SrTiSn3 (P63/mmc), (11-20) surface, 6.9 Å film; PBEsol; E_vac − E_F: 4.2 eV